Computed values

Compound	Symmetry	System	Functional	Result
tetragonal NiPdCoFe	P4mm, #99	neutral nickel-site vacancy, 32-atom supercell, referenced to the pure elements	DFT (PBEsol)	defect formation energy 1.98 eV
tetragonal Ga<sub>9</sub>TiSc<sub>2</sub>	P4/mmm, #123	aluminum substituting for gallium (site 4 of 4), 1 in every 18 substituted	DFT (PBEsol)	ΔE<sub>sub</sub> 0.02 eV